{"formula": "ZrAs8O18", "sg": "C2/c, no. 15", "xc": "r2SCAN + SOC", "spin-splitting energy ΔE (VB) [meV]": 0.00, "spin-splitting parameter α of the valence band [eV Å]": 0.00, "spin splitting of the conduction band [meV]": 0.00, "spin-splitting parameter α of the conduction band [eV Å]": 0.00}
{"formula": "BiAlSeCl4", "sg": "I-4, no. 82", "xc": "r2SCAN+rVV10", "mean Bader effective charge Q_B of Bi [e]": 1.33, "mean Bader effective charge Q_B of Al [e]": 2.46, "mean Bader effective charge Q_B of Se [e]": -0.59, "mean Bader effective charge Q_B of Cl [e]": -0.80}
{"formula": "ScV6Ge6", "sg": "P6/mmm", "xc": "DFT-r2SCAN", "remark": "metallic, and in good metals electrons carry most of the heat", "bulk modulus divided by modulus of rigidity": 1.43, "v_l [km s⁻¹]": 6.66, "speed of sound (transverse waves) [km s⁻¹]": 4.01, "average speed of sound [km s⁻¹]": 4.43, "Θ_D [K]": 535, "minimum lattice thermal conductivity κ_min [W/m-K]": 1.3}
{"formula": "Pt2AuSn4", "sg": "R-3m, no. 166", "xc": "DFT-r2SCAN", "volume [Å³ per atom]": 22.1}
{"formula": "Ba4Sr3Zn", "sg": "P4/mmm, no. 123", "xc": "DFT-r2SCAN", "(ρλ)_max (worst transport axis) [×10⁻¹⁶ Ω m²]": 184, "degree of transport spin polarisation [%]": 29}
{"formula": "Rb3Sr(BO3)2", "sg": "P-3m1, no. 164", "xc": "DFT-r2SCAN", "net spin moment [μB per atom]": 0.08}
{"formula": "KNaPb2As2", "sg": "P3m1", "xc": "r2SCAN+rVV10", "in-plane (ab) hole effective mass [m₀]": 0.60, "c-axis hole effective mass [m₀]": 0.24}
{"formula": "RbAgPuS3", "sg": "P2_1/m, no. 11", "xc": "r2SCAN+rVV10", "m_h* along b [m₀]": 0.55, "m*_h (4° off [101]) [m₀]": 8.7}